{"formula": "ZB GaN containing 25% magnesium and 12.5% niobium (cation basis)", "case": "stress-free, one quasi-random Ga30Mg12Nb6N48 cell", "xc": "r2SCAN", "remark": "not checked against measurements", "energy above the wurtzite phase [meV per formula unit]": 59.5}
{"formula": "(101)-oriented α-cristobalite SiO2 with 4.9 single surface silanol groups per square nanometer", "case": "etch step (*O)3Zr(OH) + HF(g) + H2O(g) → (*O)3ZrF + H2O(g) + H2O(g) (HF replacing OH, with H2O as the proton's relay; Zr in place of the reacting Si atom), 1.63 nm² cell", "xc": "HSE06-D3(BJ)//r2SCAN+rVV10 with a ωB97M-V cluster correction", "remark": "r2SCAN+rVV10 missed its lab check on barriers; a barrierless path may exist; a higher saddle may lie on the way; the saddle covers only a later part of the step; the saddle covers only part of the step; the saddle may be that of another motion", "E(TS) − E(adsorbed products) [eV]": 0.02}
{"formula": "wurtzite GaN with B on 8.33% of the cation sites", "case": "(0001) film at 0% biaxial strain, one quasi-random Ga44B4N48 cell, single domain", "xc": "PBEsol", "remark": "the same calculation in r2SCAN+rVV10 missed its lab check", "d33,f along the film normal [pm/V]": 1.55}
{"formula": "parallel-plate capacitor of wurtzite-type AlN(0001) with both Al(111) plates grounded", "case": "6 cation planes thick, fcc Al strained to fit the film, abrupt single-domain model", "xc": "TASK on r2SCAN+rVV10 geometries", "remark": "not checked against measurements; the film is so thin that its interfaces distort its middle; an electrode reconstructed", "out-of-plane internal field E_int in the film (positive if parallel to the polarization) [MV/cm]": 1.2}
{"formula": "gaseous Si(NMe2)3", "case": "name: tris(dimethylamido)silicon", "xc": "binary-encounter-Bethe (BEB) theory on Hartree-Fock orbitals with an ωB97M-V threshold", "remark": "not checked against measurements", "σ_max (total electron-impact ionization) [Å²]": 26.3, "electron energy at the peak of the ionisation cross section [eV]": 74}
{"formula": "Ru(C2H8N2)(H2O)4²⁺ (aq)", "case": "octahedral, singlet, ligand bound by 2 amine N; ligand, in any protonation state: ethylenediamine", "xc": "ωB97M-V/SMD//B3LYP-D4 with no outer waters", "Ru–N(amine) Wiberg bond index": 0.44, "lowest Ru–OH2 Wiberg bond index": 0.24, "maximum Ru–OH₂ Wiberg bond index": 0.28}
{"formula": "clean Ru(0001) surface", "case": "band of the scissor of CH2 bonded to C and three Ru (one mode per cell) at the reacting site before the step Et* + H* → C2H6 (earlier: C2H6 dissociates at a bond to H), 1.0 nm² cell", "xc": "rev-vdW-DF2", "remark": "such values missed their lab check in r2SCAN+rVV10", "harm. freq. [cm⁻¹]": 1134}
{"formula": "a-InGaZnO4 (cooling rate 270 K/ps)", "case": "O atom (neighbours Ga at 1.84 Å (which has 4 O), In at 2.05 Å (4 O), In at 2.20 Å (6 O)), defect-free, quenched sample 2", "xc": "LAK ΔSCF on r2SCAN geometries", "remark": "not checked against measurements; a learned potential made the glass", "ΔBE(O 1s) relative to the O mean in the defect-free film [eV]": 0.30}
{"formula": "loss of one H atom from adsorbed CH2OH to the Ir(111) surface, leaving HCHO* and H*", "xc": "r2SCAN+rVV10//rev-vdW-DF2", "remark": "not checked against measurements", "ΔE_r (each adsorbed species calculated separately) [eV]": -0.02}
{"formula": "reaction AlH(CH3)2* → Al(CH3)2* + H* on Al-terminated θ-CuAl2(001) precovered with 2.2 acac per nm²", "case": "1.83 nm² cell, acac: acetylacetonate", "xc": "optB88-vdW//rev-vdW-DF2", "remark": "the same calculation in rev-vdW-DF2 missed its lab check on clean surfaces' barriers; the layer has a lower arrangement that the search missed; the surface itself rearranges; counts from the reactant's rearranged layer; the clean surface's cell may differ in width", "difference in gas-referenced transition-state energy between the covered and clean surfaces (covered − clean) [eV]": 0.21}
{"formula": "oxygen vacancy (V_O) close to the interface between amorphous HfO2 and amorphous InGaZn4O7", "case": "0.6 Å into the amorphous InGaZn4O7 from interface 1", "xc": "HSE06", "remark": "one site in one model; shallow levels aren't counted; a nearby site is lower; a lower state of another sort isn't counted; includes a wider rearrangement of the stack; a lower structure may be missing", "lowest-formation-energy charge state across the whole amorphous InGaZn4O7 band gap [e]": 2}
{"formula": "α-Al2O3", "sg": "R-3c", "case": "interstitial Ir, net spin 0 μB at charge -1 and 1 μB at charge -2", "xc": "DD-r2SCAN", "remark": "the same atoms are lower as another defect", "(-1/-2) double acceptor level above the valence band [eV]": 8.12, "(-1/-2) double acceptor level below the conduction band [eV]": 2.03}
{"formula": "the first transition state in the aqueous cleavage of the Si-O bond of Si(OSiH3)2Cl-OSiH3 (a cluster model of SiO2) by F⁻", "case": "3 further explicit waters, etchant at 1 mol/L, associative path; at this point: Si-F forms", "xc": "ωB97M-V/SMD//B3LYP-D4", "WBI(Si–O_leaving)": 0.75, "IAO charge on the central Si atom [e]": 1.78, "leaving O atom charge (IAO) [e]": -1.00, "WBI of the forming Si–F bond": 0.13}
{"formula": "diamond cubic Si", "sg": "Fd-3m", "case": "vacancy of Si, net spin 0 μB at charge 0 and 1 μB at charge -1", "xc": "DD-r2SCAN", "remark": "the spin is unsure", "(0/-1) acceptor level above the valence band [eV]": 0.72, "(0/-1) acceptor level below the conduction band [eV]": 0.42}
{"formula": "AuSb2", "sg": "Pa-3", "case": "r2SCAN structure", "xc": "LAK + Boltzmann transport with a constant mean free path", "remark": "not checked against measurements", "orbital contribution to the transverse MR ratio (3-axis avg., B·λ = 100 T·nm) [%]": 1.7, "orbital contribution to the transverse MR ratio (3-axis avg., B·λ = 1000 T·nm) [%]": 40, "longitudinal orbital MR ratio [ρ(B) − ρ(0)]/ρ(0) at Bℓ = 100 T nm, three-axis mean [%]": 0.97, "longitudinal orbital MR ratio [ρ(B) − ρ(0)]/ρ(0) at Bℓ = 1000 T nm, three-axis mean [%]": 22}
{"formula": "polar Pca2₁ phase of HfO2 with 3.12 cat.% Ba and compensating vacancies on 1.56% of O sites", "case": "(001) film at +1% biaxial strain, one quasi-random Hf31BaO63 cell, lowest unconstrained path found for polarization reversal in 32 formula units", "xc": "r2SCAN", "remark": "not checked against measurements; the path passes a structure below both polar states", "polarization switching barrier [meV per formula unit]": 34.5}
{"formula": "MgO", "sg": "Fm-3m", "case": "C on Mg's site, charge -2, 2 unpaired electrons, C relaxed off the site, like an interstitial beside a vacancy, no free-carrier scattering, 1e20 defects/cm³", "xc": "PBEsol (partly with r2SCAN force constants) + T-matrix and Boltzmann transport", "remark": "the same calculation in r2SCAN missed its lab check on dopants that give free carriers; the defect's scattering is probably a little low; leaves out scattering by the defect's spin or reorientation", "mean defect scattering rate of 2 THz phonons [ns⁻¹]": 75, "mean defect scattering rate of 3 THz phonons [ns⁻¹]": 330, "mean defect scattering rate of 4 THz phonons [ns⁻¹]": 250, "mean defect scattering rate of 6 THz phonons [ns⁻¹]": 290, "mean defect scattering rate of 8 THz phonons [ns⁻¹]": 230, "mean defect scattering rate of 12 THz phonons [ns⁻¹]": 270}
{"formula": "amorphous Si4O5N2", "case": "one NO molecule", "xc": "r2SCAN+rVV10", "remark": "not checked against measurements; a learned potential made the glass; the search can miss sites where the gas takes an electron or reacts", "median permeation barrier over 5 cells (highest point on the lowest-barrier path through the glass, relative to the free gas) [eV]": 1.24, "permeation barrier height ΔE‡ + ΔZPE (highest point of the easiest path through the glass minus the free gas, median of 5 cells) [eV]": 1.30}
{"formula": "ZrO2 in the tetragonal P42/nmc phase with 9.38% yttrium and 9.38% vanadium substitution on the cation sublattice", "case": "stress-free, one quasi-random Zr26Y3V3O64 cell", "xc": "r2SCAN+rVV10", "remark": "not checked against measurements", "ε_∞ (mean)": 5.15}
{"formula": "β-Si3N4(0001) (NH2: 6.0 nm⁻², NH: 6.0 nm⁻²)", "case": "etch step (*N)2(*NH)Zr(NH2) + HCl(g) → (*N)2(*NH)ZrCl + NH3(g) (HCl replacing NH2; Zr in place of the reacting Si atom; the site also has a dative bond to *NH), 1.50 nm² cell", "xc": "transition-state theory on HSE06-D3(BJ)//r2SCAN+rVV10", "remark": "r2SCAN+rVV10 missed its lab check on barriers; a barrierless path may exist; a higher saddle may lie on the way; the products lie above the transition state; the saddle covers only a later part of the step; the saddle may be that of another motion", "log (base 10) of the forward rate constant in 1/s at 25 °C, with the barrier measured from the start of the path": 7.5, "log (base 10) of the forward rate constant in 1/s at 250 °C, with the barrier measured from the start of the path": 9.8, "log (base 10) of the forward rate constant in 1/s at 600 °C, with the barrier measured from the start of the path": 11.1}
{"formula": "elementary step CHC* → CH* + C* on Mo3Si(110) with Si termination", "xc": "rev-vdW-DF2", "remark": "not checked against measurements", "ΔE_r (each adsorbed species calculated separately) [eV]": 0.88}
{"formula": "an O vacancy with added H near the interface of amorphous HfO2 on amorphous In3GaZn2O8", "case": "2.0 Å into the amorphous HfO2 from interface 1", "xc": "HSE06", "remark": "one site in one model; shallow levels aren't counted; the passivant doesn't stay bonded at the defect; its depth differs with its charge", "lowest-formation-energy charge state across the whole amorphous In3GaZn2O8 band gap [e]": 3}
{"formula": "2H-molybdenum ditelluride", "case": "Si substitutional on Mo, in the growth that favours it most, with chemical potentials relative to the elements of -0.29 eV for Si and -0.92 eV for Mo", "xc": "r2SCAN+rVV10 with HSE06 band edges", "remark": "not converged with the cell's size; not checked against measurements", "energy of formation for net charge +2 with the electron chemical potential at the VBM [eV]": 1.75}
{"formula": "dissociative ionization of gas-phase PdF3 by electron impact to give PdF2⁺ + F + 2e⁻", "xc": "PBE0-D3(BJ)//ωB97X-D3(BJ)", "remark": "not checked against measurements; a ground state's spin is unsure", "0 K thermochemical threshold energy [eV]": 13.26}
{"formula": "clean Mo(110) surface", "case": "reaction MoO2Cl2 → MoO2Cl* + Cl* at a full inhibitor layer of methanesulfonic acid (bound by MeSO3H → CH3SO3* + ½ H2; 5.9 per nm²), less one molecule per cell,, 1.54 nm² cell, gas at 10 Pa", "xc": "transition-state theory on optB88-vdW//r2SCAN+rVV10", "remark": "not checked against measurements; its electronic state is in doubt; the inhibitors move aside, over an unknown barrier; the reference layer relaxed to a lower form; with estimated vibrations", "Arrhenius activation energy of the surface reaction starting from the adsorbed state at 400 °C [eV]": 0.66, "base-10 logarithm of the unimolecular rate constant from the adsorbed state in s⁻¹ at 400 °C": 8.3, "log10 k_r (reverse reaction, k_r in s⁻¹) at 400 °C": 12.6, "log10 of the gross forward rate per site in s⁻¹ at 400 °C, not corrected for the reverse reaction": 3.2}
{"formula": "clean Rh(111) surface", "case": "surface Rh atom (bonded to 9 Rh, and to O of the adsorbate; 0.1 Å above the adsorbate-free surface's top heavy atom) beside intact adsorbed H2O2, coverage 1.01 per nm²", "xc": "r2SCAN ΔSCF on r2SCAN+rVV10 geometries", "remark": "at best metastable, as a reacted form is lower", "rhodium 3d5/2 electron binding energy below the Fermi level after calibration against a single experimental peak [eV]": 307.07, "Rh 3d5/2 chemical shift referenced to the substrate's own Rh 3d5/2 line [eV]": -0.15, "initial-state contribution to the Rh 3d5/2 core-level shift relative to the substrate peak [eV]": -0.21, "Rh 3d5/2 XPS shift due to final-state effects, measured from the substrate's own peak [eV]": 0.06}
{"formula": "(110) TB in monoclinic ZrO2", "xc": "PBEsol", "remark": "not checked against measurements; a lower structure may exist", "E_GB [J/m²]": 0.466}
{"formula": "rhodium silicide", "sg": "Pnma", "case": "(111) top surface, current along [1-10], single crystal with fully diffuse surfaces", "xc": "r2SCAN + a Boltzmann size-effect model", "remark": "not checked against measurements; its bulk resistivity comes from a calculation that missed its lab check", "resistivity at 295 K for a film thickness of 5 nm [uOhm cm]": 327, "resistivity at 295 K for a film thickness of 10 nm [uOhm cm]": 260, "resistivity at 295 K for a film thickness of 20 nm [uOhm cm]": 225}
{"formula": "amorphous HfO2 film surface with an areal OH density of 6.7/nm²", "case": "reaction O-H* + Ru(tmm)(CO)3 → O-Ru(CO)3(tmm·H)* (Ru(tmm)(CO)3 = tricarbonyl(trimethylenemethane)ruthenium) at a full inhibitor layer of butanethiol (bound by BuSH + OH* → C4H9S* + H2O; 3.3 per nm²), 1.19 nm² cell, gas at 10 Pa", "xc": "transition-state theory on rev-vdW-DF2//r2SCAN+rVV10", "remark": "not checked against measurements; from a constrained structure, not a true saddle; one patch of a glass that a learned potential made; the true top may be higher; with estimated vibrations", "base-10 logarithm of the unimolecular rate constant from the adsorbed state in s⁻¹ at 250 °C": -12.1}
{"formula": "acetic acid adsorbed on fluorinated rutile TiO2(110), with 5.2 terminal F and 5.2 bridging F per nm²", "case": "coverage 0.87 per nm², intact", "xc": "ωB97M-V//r2SCAN+rVV10", "remark": "not checked against measurements; depends on the slab's thickness; the surface is metastable, as it has a lower form", "binding energy to the surface (negative if bound) [eV]": -0.53}
{"formula": "alpha-arsenic triselenide", "case": "Ru substitutional on As, on the 4e site with 3 Se neighbours at a mean 2.42 Å", "xc": "HSE06", "remark": "this charge state isn't settled", "shortest Ru–Se bond length, q = -3 [Å]": 2.43, "distance of the Ru atom from the lattice site, charge -3 [Å]": 0.27}
{"formula": "the gas-phase dissociative ionization e⁻ + Zr(NEtMe) → Zr⁺ + NEtMe + 2 e⁻", "xc": "ωB97M-V//ωB97X-D3(BJ)", "remark": "not checked against measurements; a ground state's spin is unsure; an atom's spin-orbit lowering may be too small", "0 K thermochemical threshold energy [eV]": 9.94}